First-principles data

Calculations on a single quintuple layer of AlGaSe3 in the α-In2Se3 type with Se-Al-Se-Ga-Se atomic sheets from the bottom (the polar form is the one with its fourfold metal below, uniform polarization reversal at fixed lattice, at the transition state) with r2SCAN+rVV10 (remark: not checked against measurements) yield a shortest Al-Se distance (Al with 4 neighbors) of 2.29 Å, a longest Al-Se distance (Al with 4 neighbors) of 2.45 Å, a shortest Ga-Se distance (Ga with 6 neighbors) of 2.44 Å and a longest Ga-Se distance (Ga with 6 neighbors) of 3.05 Å.